DFT-r2SCAN predicts that CrGaSe$_{3}$ (P2$_{1}$/m) has a magnetic moment of 0.60 μB per atom.